cubic CsKAgInCl6 (F-43m) was studied in LDA, where its atomic volume equals 26.6 Å³/atom.

Neutral v_Hf (site 2 of 2) in tetragonal Hf3ZrO8 (I-42m) (24 atoms/cell) was studied in PBE, where its total spin moment per cell equals 4.001 Bohr magnetons and its maximum spin magnetic moment on a single atom equals 0.556 Bohr magnetons.

orthorhombic W2CrMoO12 (Imm2) was studied in PBEsol, where its atomic volume equals 13.6 Å³/atom.

Within PBEsol, the (10-10) surface of KTlCl2 (P-3m1) (15.0 Å film) is found to have a mean nearest-neighbour distance of 3.029 Å, a distance between the top and bottom atomic planes of the slab of 13.07 Å and a min. internuclear distance of 2.964 Å.